With r2SCAN, we obtain for PuSrRa2O6 in No. 14 a formation energy from the elements of -3.01 eV per atom.
With r2SCAN, we obtain for Ga3AuPt4Y2 in No. 115 a formation energy from the elements of -0.96 eV per atom.
With r²SCAN+U+rVV10, we obtain for W3CsBr3Cl4 in No. 163 a formation energy from the elements of -0.85 eV per atom.
Calculations on Zn2AsPO7 in Cm with r2SCAN yield a formation energy from the elements of -1.82 eV per atom.
With r2SCAN, we obtain for Ga3CoY in No. 62 a formation energy from the elements of -0.51 eV per atom.
With r2SCAN, we obtain for Yb2C3 in I-43d a formation energy from the elements of -0.32 eV per atom.
With r2SCAN, we obtain for CuAuZn2 in P4/mmm a formation energy from the elements of -0.16 eV per atom.
With r2SCAN, we obtain for GaRhNiLaP in No. 129 a formation energy from the elements of -0.99 eV per atom.